r2SCAN+rVV10 gives Na$_{2}$HoYSe$_{4}$ (P2/m) (remark: 4f levels left out) an energy above the ground-state hull of 0.0 meV per atom and a mass density of 5.12 g/cm^3.
DFT (r2SCAN) gives Ba$_{2}$PdCuAl$_{6}$ (R$\bar{3}$m) a number of electrons in occupied 5p states per Ba atom of 5.9, a barium 5p band centre (filled states only, Fermi level at zero) of -13.95 eV, a number of electrons in occupied 4d states per Pd atom of 9.4, a palladium 4d band centre (filled states only, Fermi level at zero) of -4.54 eV, a number of electrons in occupied 3d states per Cu atom of 9.7 and a copper 3d band centre (filled states only, Fermi level at zero) of -3.50 eV.
DFT (r2SCAN) gives Ti$_{3}$CuN (Cmcm) a mean net atomic charge of Ti from Bader analysis of 1.24 e, a mean net atomic charge of Cu from Bader analysis of -1.78 e and a mean net atomic charge of N from Bader analysis of -1.95 e.
DFT (r2SCAN) predicts that PbTiO$_{3}$ (C2/c) has an electron effective mass m$_{e}$* at 23° from the (001) normal of 1.2 m_0, an effective electron mass at 4° to the [101] direction of 2.1 m_0 and an electron mass parallel to the b-axis of 5.9 m_0.